We ran r²SCAN+rVV10 on KPt2In2 (I4/mmm) and found that its crystallographic density Dx is 8.34 g cm⁻³, its energy relative to the most stable decomposition products is 171 meV per atom, its cohesive energy (E_coh) is 4.01 eV/atom and its Fermi-level density of states is 0.24 per eV per atom.